Computed values

At the PBEsol ΔSCF on r2SCAN+rVV10 geometries level, a surface Ru atom (bonded to 9 Ru, and to N of the adsorbate; 0.1 Å above the adsorbate-free surface's top heavy atom) beside intact adsorbed BuNH2 on bare Ru(0001) slab (adsorbate coverage of 0.99 per nm²) (remark: its lab check passed, but had no case like this) shows a BE(Ru 3d5/2) relative to the Fermi edge with single-line experimental calibration of 279.86 eV and a ΔBE(Ru 3d5/2) vs. the substrate peak of -0.14 eV.